compound, symmetry, theory, atomic volume [Å3/atom]
hexagonal CoW, No. 187, DFT-PBE, 13.5
trigonal CoNi₂Si₆, No. 164, DFT-PBEsol, 12.7
tetragonal ordered Sn₀.₇₅Ge₀.₂₅, No. 115, DFT-PBEsol, 32.3
tetragonal CSi₆Sn, No. 111, GFN1-xTB (tight binding), 19.7